HfNb2Cd [Cmm2, #35] / r2SCAN+rVV10 / crystallographic density Dx: 10.27 g/cc / crystal binding energy relative to isolated atoms: 5.34 eV/atom / DOS at the Fermi level: 0.989 per eV per atom
RbOs2O8Br [P63/mmc] / r2SCAN+rVV10 / crystallographic density Dx: 4.22 g/cc / crystal binding energy relative to isolated atoms: 4.64 eV/atom
trisodium phosphate (Na3PO4) [Pnma, #62] / r2SCAN+rVV10 / crystallographic density Dx: 2.52 g/cc / crystal binding energy relative to isolated atoms: 4.67 eV/atom [lab value: Na3PO4 (P-421c): cohesive energy 3550.7 kJ/mol, or 4.6 eV per atom (enthalpy of atomisation at 298 K)]
Ag2SbTe3 [P-3m1, #164] / r2SCAN+rVV10 / crystallographic density Dx: 7.52 g/cc / decomposition energy (negative if stable): 29 meV atom⁻¹ / crystal binding energy relative to isolated atoms: 2.84 eV/atom / DOS at the Fermi level: 0.54 per eV per atom